{"compound": "CrMn2Pt", "space_group": "P4/mmm", "method": "r2SCAN meta-GGA", "normalized volume derivative of the magnetic moment, (V/M)(dM/dV)": 0.67, "bulk modulus under hydrostatic loading [GPa]": 130}
{"compound": "Zn2SiO4-V", "space_group": "Imma", "method": "r2SCAN meta-GGA", "C11 [GPa]": 341, "C12 [GPa]": 120, "C13 [GPa]": 150, "C22 [GPa]": 346, "C23 [GPa]": 137, "C33 [GPa]": 227}
{"compound": "Ru₂PdGa₃", "space_group": "No. 65", "method": "r2SCAN meta-GGA", "average Bader charge of Ru [e]": -0.60, "average Bader charge of Pd [e]": -0.55, "average Bader charge of Ga [e]": 0.58}
{"compound": "Zr₃Ti₂Ir₃", "space_group": "No. 193", "system": "recoil-free γ-ray resonance absorption by iridium-193", "method": "r2SCAN meta-GGA", "isomer shift at Ir nuclei with respect to a metallic Ir absorber [mm/s]": 2.14}